First-principles data

Q: What does GGA-PBEsol give for cassiterite (SnO₂) (under biaxial strain of +3% in the (100) plane, other dimensions fixed) (remark: doubtful: the gap is so narrow that the bands may be inverted)?
A: The hole effective mass (harmonic mean over directions) is 2.203 m_0.

Q: What does HLE16 give for YLuAl₂O₆ (yttrium lutetium aluminum oxide) (P3̄m1, no. 164)?
A: The hole effective mass (harmonic mean over directions) is 1.519 m_0.

Task: estimate the rVV10 result for CBr₄ (I4̄2m, no. 121).
Answer: hole effective mass (harmonic mean over directions) 1.343 m_0 and optical transition energy (median) 7.502 eV

Task: estimate the GAM result for chalcopyrite-type ZnGeP₂ (-1.5% (110) biaxial strain).
Answer: hole effective mass (harmonic mean over directions) 0.267 m_0, strain energy E_s 5.330 meV per atom and mean in-plane normal stress in the tension-positive convention -2.706 GPa
When unstrained ZnGeP2 (chalcopyrite, I-42d) is measured, the hole mass is 0.5 m_e.

Task: estimate the optB88-vdW result for Pb₃O₄ (lead oxide) (Pbam, no. 55) (under uniaxial strain of +0.5% in the [100] direction).
Answer: hole effective mass (harmonic mean over directions) 0.568 m_0

Task: estimate the rSCAN result for Ge₂H₁₂Ga₂N₂ (P2₁/c, no. 14).
Answer: hole effective mass (harmonic mean over directions) 1.377 m_0

Task: estimate the r²SCAN result for MgMnTeO6 (P312) (remark: not the ground state).
Answer: hole effective mass (harmonic mean over directions) 2.795 m_0, Voigt–Reuss–Hill shear modulus 80.06 GPa, Young's modulus (Voigt–Reuss–Hill average) 201.4 GPa, elastic tensor component C11 326.8 GPa, elastic tensor component C12 119.8 GPa and elastic tensor component C13 66.15 GPa

Task: estimate the LAK result for Bi6O8Te (R-3) (remark: doubtful).
Answer: hole effective mass (harmonic mean over directions) 1.316 m_0